{"formula": "monoclinic HfO2", "sg": "P21/c", "case": "F on O's site next to Lu on Hf's site, in its lowest form at each charge", "xc": "DD-r2SCAN", "remark": "not checked against measurements", "relaxation volume (charge -1, Fermi level at the valence band top) [Å³]": 8.6, "relaxation volume (charge -1, Fermi level at the conduction band bottom) [Å³]": 7.4}
{"formula": "W_Ti-doped TiO₂ anatase (I41/amd) at 6.25% Ti-site occupancy (1.8×10^21 cm^-3)", "case": "regularly spaced neutral dopants, constrained to the pristine r2SCAN cell", "xc": "r2SCAN", "remark": "not checked against measurements", "change from spin-orbit coupling in the Fermi level's depth in the band (undoped host with as many electrons in rigid bands) [eV]": 0.000}
{"formula": "As2Se3", "sg": "C2/m", "case": "Pd on As's site, on the 4i site with 3 Se neighbours at a mean 2.47 Å", "xc": "DD-RSH-CAM", "distance from the Pd atom to its nearest neighbour, As (charge -3) [Å]": 2.39, "displacement of the Pd atom from the lattice site (charge -3) [Å]": 0.95}
{"formula": "rhombohedral lanthanum aluminum oxide", "sg": "R-3c, #167", "case": "pair made of hafnium incorporated on the aluminum sublattice and strontium incorporated on the lanthanum sublattice, charge-state-specific ground-state geometry", "xc": "HSE06", "remark": "rough, as the host's stress is far from linear; the supercell may bias an open shell's anisotropy; not checked against measurements", "lowest principal value of the elastic dipole (positive if it expands the crystal) (charge +1, Fermi level at the valence band top) [eV]": 17.4, "middle principal value of the elastic dipole (positive if it expands the crystal) (charge +1, Fermi level at the valence band top) [eV]": 21.0, "highest principal value of the elastic dipole (positive if it expands the crystal) (charge +1, Fermi level at the valence band top) [eV]": 23.8}